Task: estimate the DFT-r2SCAN result for a (001)-oriented surface of FeB-type titanium monosilicide (slab thickness = 7.4 Å).
Answer: D(E) averaged from about 0.2 eV below to about 0.2 eV above EF 0.941 states/eV per atom

Q: What does DFT-PBE give for Ba2TiNbO6 [Fm-3m, cubic]?
A: The D(E) averaged from about 0.4 eV below to about 0.4 eV above EF is 0.227 states/eV per atom.

Task: estimate the PET-OMat-S+D3(BJ) (machine-learned potential) result for a (001)-oriented surface of indium(III) arsenide [Pa-3, cubic] (slab thickness = 3.7 Å).
Answer: surface energy σ 0.47 J m⁻²
Experimentally, InAs (F-43m) has a surface energy of 0.43 J/m² (single crystal, (110) face, indentation).

Q: What does DFT-PBE give for a (100)-oriented surface of Ga2Al3AsSb4 [Imm2, orthorhombic] (slab thickness = 8.7 Å)?
A: The average nearest-neighbor distance is 2.622 Å, the film thickness (nucleus to nucleus) is 7.577 Å and the separation of the closest pair of atoms is 2.455 Å.

Task: estimate the DFT-PBE result for Al incorporated on the Ni sublattice in CoNiGeSi3 [R3m, rhombohedral] (substituted fraction x = 1/4).
Answer: a-axis length 3.917 Å, c 19.26 Å, mean dopant–neighbour distance over the 8 closest atoms 2.542 Å and relative variation of the volume per atom 3.976 %

Task: estimate the DFT-PBE result for CoPt2NiSi4 [Pm, monoclinic].
Answer: D(E) averaged from about 0.4 eV below to about 0.4 eV above EF 0.304 states/eV per atom

Q: What does GLLB-SC give for Zn2SnSiN4 [Pc, monoclinic]?
A: The me* is 0.22 m₀.

Q: What does DFT-PBE give for Cd2Sn4S3Se3 [P2/m, monoclinic] (remark: doubtful: it includes the strain energy of another functional's geometry)?
A: The enthalpy of formation is -0.40 eV/atom.